Simulation summary

PBEsol ΔSCF on r2SCAN geometries gives the Ga(As)–Te(As) center in gallium arsenide (GaAs) (charge -1, atom: As with 4 Ga at 2.43 to 2.48 Å, 4.0 Å from the defect) (remark: such values missed their lab check; one k-point can split like atoms by about 0.3 eV) an As 3d core-level shift (CLS) referenced to the ideal bulk crystal of -0.36 eV.